A (110)-oriented surface of tetragonal Sc$_5$Ir$_4$Si$_{10}$ (P4/mbm, tetragonal) was studied in r²SCAN (remark: on (110), nearest to Sc and Si), where its barrier to splitting adsorbed H2 in r2SCAN equals 0.21 eV, its transition-state energy for splitting H2 in r2SCAN equals -0.08 eV and its energy of H2's fragments side by side in r2SCAN equals -0.31 eV.